Calculated properties

We ran HSE06 on r²SCAN geometries on an O atom (bonded to 2 Ga and 1 Zn; 3.07 Å from the defect) at interstitial H (charge -1; as a hydroxyl; nearest metals Zn at 2.2 Å, Zn at 2.4 Å, Zn at 2.4 Å, Ga at 2.6 Å and In at 2.9 Å) in amorphous mixed oxide of indium, gallium and zinc in the atomic proportions 1:1:4 (remark: such values missed their lab check; a learned potential made the glass; it may ionize in a larger cell; metals trap two of the electrons, and in HSE06 such forms are almost never as stable as charge +1) and found that its ¹⁷O C_Q is 4.79 MHz.
We ran BEEF-vdW + harmonic transition-state theory on rescaled rev-vdW-DF2 geometries and vibrations on F diffusion into the Si-terminated C54-TiSi2(111) surface (axes a < b < c, the most weakly bound atom of an adsorbed layer of 4.4 F atoms/nm² (3 per cell), with the others left on the surface, from its most stable site up to 2.15 Å deep to that 2.15 to 4.3 Å deep) (remark: not checked against measurements; the clean surface is partly reconstructed; a lower route may have been missed) and found that its log₁₀ rate constant (s⁻¹) at 200 °C is 9.2, its log₁₀ rate constant (s⁻¹) at 300 °C is 9.9 and its log₁₀ rate constant (s⁻¹) at 400 °C is 10.4.
When an O atom (bonded to 2 In, 1 Ga and 1 Zn at 1.94 to 2.37 Å) in amorphous In-Ga-Zn oxide (In:Ga:Zn = 1:3:2) (defect-free, quenched sample 4) is calculated with HSE06 on r²SCAN geometries (remark: such values missed their lab check; a learned potential made the glass), the ¹⁷O C_Q is 4.76 MHz.
We ran rev-vdW-DF2 on atomic H adsorbed on Al-terminated θ-CuAl2(001) precovered with 10.9 N per nm² (slab area 1.46 × 10⁻¹⁴ cm² per cell) (remark: this method missed its lab check on clean surfaces; the surface itself rearranges; may include a further rebuilding of the surface) and found that its formation energy referenced to gas-phase H2 is 0.16 eV and its ΔΔE_ads vs. clean surface (positive = weaker binding) is 0.26 eV.
When Ni(iPr-amd)2 adsorbed on Al/Ni-terminated NiAl(110) precovered with 12.2 Al per nm² (1.64 nm² cell, iPr-amd: N,N'-diisopropylacetamidinate) is calculated with optB88-vdW//rev-vdW-DF2 (remark: the same calculation in rev-vdW-DF2 missed its lab check on clean surfaces; it binds differently on the clean surface), the ΔΔE_ads vs. clean surface (positive = weaker binding) is 0.21 eV.
When the gas-phase reaction InH3(OMe2) → InH3 + Me2O is calculated with a collision-limit estimate on PBE0-D3(BJ) (remark: not checked against measurements), the log10 of the upper-bound first-order rate constant (s⁻¹) in the high-pressure limit at 200 °C is 10.5, the log10 of the upper-bound first-order rate constant (s⁻¹) in the high-pressure limit at 300 °C is 11.5 and the log10 of the upper-bound first-order rate constant (s⁻¹) in the high-pressure limit at 400 °C is 12.2.
When SrTiO3 (perovskite, 8 f.u.) with Ga-for-Ti substitution (×1) and interstitial H (×1) (lowest-energy configuration found, zero stress, space group Pm) is calculated with r²SCAN+rVV10 (remark: not checked against measurements; its symmetry isn't settled), the effective CN of Ti atoms is 5.8, the maximum deviation of titanium from its ideal crystallographic position is 0.18 Å, the mean distance between gallium and its coordinating neighbours is 1.975 Å, the shortest Ga bond length is 1.923 Å, the effective CN of Ga atoms is 5.9 and the maximum deviation of gallium from its ideal crystallographic position is 0.07 Å.
When an N dangling bond (backed by two Si) near the interface of nitrided SiO2 on Si(110) (0.2 Å into the Si from interface 2) is calculated with HSE (remark: one site in one model; shallow levels aren't counted; the defect moves or rebonds away from this site), the stable charge state q for EF = EV (Si) is 1 e and the defect charge state with the Fermi level at the Si conduction band edge is 0.00 e.
We ran HSE on B on C's site next to a vacancy of C in C (space group Fd-3m) (charge 0, spin 1/2, about Cs symmetry, nucleus: C with 3 C at 1.49 to 1.51 Å, with the most spin, mean of 2 alike) (remark: may be spin-contaminated) and found that its isotropic ¹³C hyperfine coupling constant is 186 MHz, its anisotropic ¹³C HFC A_aniso (A∥ = A_iso + 2A_aniso) is 54.1 MHz, its net unpaired spin inside the atomic Voronoi polyhedron is 0.514 electrons, its PAW-sphere s spin population of the atom is 0.035 electrons and its site-projected net spin of p character (PAW sphere) is 0.299 electrons.
When the three-step Rh(EtCp)(chd)/CH3CH2I/H2 thermal ALD process for Rh on Rh(111) (doses: 10 Pa for 2 s then 100 Pa for 10 s then 100 Pa for 10 s, with 5 s purges, chd: 1,3-cyclohexadiene) is calculated with a mean-field microkinetic model on optB88-vdW//rev-vdW-DF2 (worse than guessing on published processes) (remark: this model missed its lab check; the model has no sink for the precursor's carbon, so any that stays limits growth; no growth of Rh; that may be false, as this functional puts deposition too far uphill), the net Rh atom uptake per ALD cycle at 100 °C is 0.00 atoms/nm².
We ran r²SCAN+rVV10 on a gain peak (mostly the bend of NH bonded to two Si; the lower in wavenumber of 2 such) in the infrared difference spectrum (after less before, reacting groups only, field normal to the surface, 20 cm-1 line width) of the step N-H* + Si(nPr)Cl3 → N-Si(nPr)Cl2* + HCl on β-Si3N4(0001) with 6.0 NH2 and 6.0 NH per nm² (1.5 nm² cell) (remark: not checked against measurements; the product may have lower forms) and found that its IR intensity gain per cell, expressed as a single line of equal peak height is 6.0 km/mol.
When a surface Si atom (bonded to 3 Si, and to Cl of the adsorbate; 1.8 Å below the adsorbate-free surface's top heavy atom) beside reacted Cl2 (split into Cl (on Si) and Cl (with no bond to the surface)) on NH2/H-terminated Si(100)-(2×1) (one of each per dimer, all NH2 on the same side of the dimer row) (0.85 nm⁻² coverage) is calculated with HSE06 ΔSCF on r²SCAN+rVV10 geometries (remark: other products may be lower), the Si 2p3/2 core ionization energy (relative to the vacuum level of the surface with no adsorbate, calibrated using one experimental peak) is 104.23 eV and the binding energy offset of the silicon 2p3/2 photoemission peak from the substrate's own peak is 0.87 eV.
When a C atom (in C9H23HfN2O; bonded to 3 H and N; 3.9 Å above the adsorbate-free surface's top heavy atom) of the adsorbed product of the step O-Hf(NEtMe)3* + iPrOH → O-Hf(NEtMe)2(OiPr)* + HNEtMe (earlier: Hf(NEtMe)4 binds at O-H and loses NEtMe as HNEtMe) on SiO2(101) (α-cristobalite, single SiOH: 4.9 nm⁻²) (0.61 nm⁻² coverage) is calculated with r²SCAN ΔSCF on r²SCAN+rVV10 geometries (remark: its lab check passed, but had no case like this; the product may have lower forms), the C 1s core ionization energy (relative to the vacuum level of the surface with no adsorbate, calibrated using one experimental peak) is 290.61 eV.
We ran HSE06 on r²SCAN geometries on an O atom (bonded to 1 In and 2 Ga at 1.83 to 2.27 Å) in amorphous InGaZnO4 of low density (4.75 g/cm³) (defect-free, quenched sample 3) (remark: such values missed their lab check; a learned potential made the glass) and found that its ¹⁷O C_Q is 5.22 MHz.
When Hf(NMe2)4 adsorbed on Si0.5Ge0.5(100)-(2×1), with one H on each dimer atom (coverage 0.82 per nm², intact) is calculated with RPA@PBEsol//r²SCAN+rVV10 (remark: not checked against measurements; one random arrangement of the alloy), the adsorption energy (negative if bound) is -0.48 eV.
We ran r²SCAN on Co_Sc substitution at the Σ5 (210)[001] STGB in Cu3Au-type Al3Sc (0.89 solutes per nm² of boundary) and found that its d_min(Co-Al) is 2.41 Å, its d_min(Co-Sc) is 2.63 Å and its expansion normal to the boundary relative to the clean boundary is -0.03 Å.
When hydroxylated wurtzite ZnO(0001) with 5.6 bridging OH per nm², after adsorbing 3.7 HF per nm² (periodic surface cell, 1.08 nm² in area) is calculated with r²SCAN+rVV10 (remark: a rebuilt layer, which a real surface needn't reach; from a provisional projection; the polar slab has an unscreened field), the H-O ICOHP (avg.), added H attached to 1 O is -8.94 eV and the ⟨ICOBI⟩(H–O), added H, CN_O = 1 is 0.71.
When a complex of a substitutional Al impurity at the Si site and interstitial H (Al_Si–H_i) in 4H-SiC (4H polytype, charge -1, spin 1/2, on the quasi-cubic site of Si, about Cs symmetry, nucleus: C with 3 Si at 1.85 to 1.87 Å, 1 Al at 1.99 Å and 1 H at 2.06 Å, 2.06 Å from the atom with the most spin, mean of 2 alike) is calculated with DD-PBE0 on HSE06 geometries (remark: this charge is never the stable one), the isotropic ¹³C hyperfine coupling constant is 34.5 MHz, the anisotropic ¹³C HFC A_aniso (A∥ = A_iso + 2A_aniso) is 5.33 MHz and the net unpaired spin inside the atomic Voronoi polyhedron is 0.052 electrons.
We ran HSE on P on B's site in Al7BN8 (space group Cm) (an ordered alloy) (remark: the host's gap may be too narrow) and found that its (2+/0) CTL above the VBM is 3.33 eV, its (2+/0) CTL below the CBM is 1.72 eV, its (0/2-) CTL above the VBM is 4.01 eV and its (0/2-) CTL below the CBM is 1.04 eV.
We ran r²SCAN on a free-standing 0.48 nm diameter [001] nanowire of Mo2N (space group I41/amd) (12 atoms per repeat, as Mo8N4, 300 K, current along the wire) (remark: not checked against measurements; magnetic here, unlike the bulk, perhaps spuriously) and found that its G_ball is 2.08 G₀, its conductance per unit cross-section in the ballistic limit is 0.890 ×10¹⁵ S/m², its area-normalized ballistic conductance relative to bulk is 1.04, its relative conductivity σ/σ_bulk (constant-τ approximation, same τ for both) is 1.38 and its percentage of ballistic conductance carried by majority-spin electrons is 52 %.
We ran r²SCAN+rVV10 on one Mo atom on free-standing monolayer 1H-WS2 with two neighbouring S vacancies in the upper face (where it lands from above) (remark: this method missed its lab check) and found that its Δz from the sheet mid-plane (positive upward) is 1.92 Å.
We ran rev-vdW-DF2 on the NiSi(010) surface step SiHI2(ad) → SiI2(ad) + H(ad) (Ni/Si-terminated, cell edges b < a < c) (remark: this method missed its lab check; a bond is so stretched that an adsorbate may be little more than its pieces; the barrier may be far too high, as the path may not begin at the reactant's lowest pose) and found that its transition-state energy relative to the adsorbed reactant is 0.33 eV.
We ran ωB97X-D3(BJ) on gaseous MoCpMe(CO)⁻ (doublet, anion of: carbonyl(cyclopentadienyl)(methyl)molybdenum) and found that its energy of zero-point vibrations is 3.456 eV.
When the Mo(PF3)3⁺ + PF3 + 2e⁻ channel in electron ionization of gas-phase Mo(PF3)4 is calculated with PBE0-D3(BJ)//ωB97X-D3(BJ) (remark: not checked against measurements), the 0 K thermochemical limit for the reaction is 9.68 eV.